Calculated properties

Compound, Case, Functional, Remark, Isotropic hyperfine coupling constant a_iso of ⁴³Ca [MHz], Anisotropic ⁴³Ca hyperfine constant b (A∥ = a + 2b) [MHz]
monoclinic hafnia, "Ca-vacancy pair (CaHf–VO), charge -1, spin 1/2, on the O site with 3 Hf at a mean 2.08 Å, about C1 symmetry, nucleus: Ca with 6 O at 2.18 to 2.35 Å, part of the defect, 4.01 Å from the atom with the most spin", HSE06, the isotropic part lacks core polarization, -19.4, -2.22
wurtzite gallium nitride, "Ca-for-Ga substitution (CaGa), charge 0, spin 1/2, about Cs symmetry, nucleus: Ca with 4 N at 2.20 to 2.26 Å, part of the defect, 2.26 Å from the atom with the most spin", r2SCAN on HSE06 geometries, the isotropic part lacks core polarization, -1.02, -6.21